Computed values

At the PBEsol on HSE06 geometries level, Hf substituting for Al paired with S substituting for N (Hf_Al–S_N) in w-aluminum nitride (charge 0, spin 1, about C3v symmetry, nucleus: Al with 4 N at 1.89 to 1.93 Å, 4.39 Å from the atom with the most spin) (remark: the isotropic part lacks core polarization) shows a ²⁷Al isotropic hyperfine coupling constant of -1.15 MHz and a b(²⁷Al) = (A_∥ − A_iso)/2 of -0.14 MHz.

At the PBEsol on HSE06 geometries level, Ca on Al's site next to Y on Al's site in α-Al2O3 (R-3c) (charge 0, spin 1/2, about C1 symmetry, nucleus: Al with 6 O at 1.85 to 1.98 Å, 1.87 Å from the atom with the most spin) (remark: the isotropic part lacks core polarization) shows a ²⁷Al isotropic hyperfine coupling constant of -12.4 MHz and a b(²⁷Al) = (A_∥ − A_iso)/2 of 0.60 MHz.